DFT results

Within AM05, monoclinic strontium carbide (SrC$_2$) (space group C2/m, #12) (remark: doubtful: it includes the strain energy of another functional's geometry) is found to have an energy per atom referenced to form 1 in space group P$\bar{1}$ of -6.290 meV atom⁻¹.